Simulation summary

formula; space group; system; method; remark; result
Bi4Pt2Rh; -; (001)-oriented film, about 12 Å thick (on the ordered crystal's own axes), with As for the outermost Bi; MGGAC; -; D(E) averaged from about 0.2 eV below to about 0.2 eV above EF 0.490 states/eV per atom
Zr2AuB2; Cmmm; (110) surface, 12.2 Å film; DFT (r2SCAN); -; D(E) averaged from about 0.2 eV below to about 0.2 eV above EF 0.436 states/eV per atom
Fe5Ir; Cmmm; (100) surface, 4.0 Å film; PBEsol+SOC; -; "D(E) averaged from about 0.2 eV below to about 0.2 eV above EF 1.156 states/eV per atom; maximum site-projected spin moment 2.782 μB; largest absolute orbital contribution to an atom's magnetic moment 0.083 μB"
CoNiCu6; R3m; (11-20) surface, 6.2 Å film; DFT-PBEsol; -; "D(E) averaged from about 0.2 eV below to about 0.2 eV above EF 0.609 states/eV per atom; maximum site-projected spin moment 1.887 μB"
CuPtZr4; I422; (100) surface, 13.3 Å film; hybrid DFT (HSE06); -; D(E) averaged from about 0.2 eV below to about 0.2 eV above EF 0.852 states/eV per atom
DyNaSe2; R-3m; -; hybrid DFT (HSE06); doubtful: the run may have ended in a false, metastable or unconverged electronic or spin state; "D(E) averaged from about 0.2 eV below to about 0.2 eV above EF 0.686 states/eV per atom; spin polarization P close to the Fermi level -100 %"
AlGa5Mg6; Immm; (001) surface, 6.4 Å film; hybrid DFT (HSE06); doubtful; D(E) averaged from about 0.2 eV below to about 0.2 eV above EF 0.274 states/eV per atom
C2Ge7Sn; I-4m2; -; HISS; doubtful; D(E) averaged from about 0.2 eV below to about 0.2 eV above EF 0.160 states/eV per atom
CuMgNiY; F-43m; (110) surface, 9.2 Å film; DFT (r2SCAN); doubtful: the k-mesh, or the interpolation on it, may be too coarse; D(E) averaged from about 0.2 eV below to about 0.2 eV above EF 0.700 states/eV per atom
SrHfPd2; P4/mmm; -; optB88-vdW; -; "D(E) averaged from about 0.2 eV below to about 0.2 eV above EF 0.604 states/eV per atom; mean Fermi speed 4.401 10⁵ m/s"
Bi2Rh2Y; Pmmn; -; TM; -; D(E) averaged from about 0.2 eV below to about 0.2 eV above EF 0.610 states/eV per atom
LaScSe2; R-3m; (11-20) surface, 15.9 Å film; HSE12s; -; D(E) averaged from about 0.2 eV below to about 0.2 eV above EF 0.542 states/eV per atom
Zr2Si; I4/mmm; (100) surface, 9.7 Å film; r2SCAN+SOC; -; D(E) averaged from about 0.2 eV below to about 0.2 eV above EF 0.970 states/eV per atom
In3SnBi; C2/m; -; hybrid DFT (HSE06); doubtful; D(E) averaged from about 0.2 eV below to about 0.2 eV above EF 0.408 states/eV per atom
Ti3MoCo2; P4/mmm; (101) surface, 5.7 Å film; DFT (LDA); -; D(E) averaged from about 0.2 eV below to about 0.2 eV above EF 1.221 states/eV per atom
V8Cr; I4/mmm; -; DFT-PBEsol; -; D(E) averaged from about 0.2 eV below to about 0.2 eV above EF 1.559 states/eV per atom
AuCu2Mg; I4/mmm; (100) surface, 3.9 Å film; DFT (r2SCAN); -; D(E) averaged from about 0.2 eV below to about 0.2 eV above EF 0.413 states/eV per atom
AlAu3Mn2; P4mm; (110) surface, 4.8 Å film; optB88-vdW; doubtful; "D(E) averaged from about 0.2 eV below to about 0.2 eV above EF 0.469 states/eV per atom; spin polarization P close to the Fermi level -25.59 %"
AlCu5Zn2; -; (100)-oriented film, about 7 Å thick ({110} on the underlying tetragonal axes); DFT-PBEsol; doubtful; D(E) averaged from about 0.2 eV below to about 0.2 eV above EF 0.401 states/eV per atom
Ni6SiS2; I4mm; (100) surface, 6.9 Å film; HISS; -; D(E) averaged from about 0.2 eV below to about 0.2 eV above EF 0.410 states/eV per atom
Co4Ga3Zn; P4/mmm; -; DFT (r2SCAN); -; "D(E) averaged from about 0.2 eV below to about 0.2 eV above EF 0.343 states/eV per atom; arithmetic mean of the Voigt and Reuss shear moduli 103.1 GPa; polycrystalline Young's modulus (Hill) 263.4 GPa; c11 292.6 GPa; c12 152.8 GPa; c13 148.8 GPa"
BaCo2Ge2; I4/mmm; -; DFT (r2SCAN); -; D(E) averaged from about 0.2 eV below to about 0.2 eV above EF 0.324 states/eV per atom
AlAu3In; P21/m; (010) surface, 8.5 Å film; DFT (r2SCAN); doubtful; D(E) averaged from about 0.2 eV below to about 0.2 eV above EF 0.310 states/eV per atom
MgMnRhPt; -; (110) film, about 9 Å thick; WC; -; "D(E) averaged from about 0.2 eV below to about 0.2 eV above EF 0.693 states/eV per atom; spin polarization P close to the Fermi level 32.19 %; maximum site-projected spin moment 4.060 μB"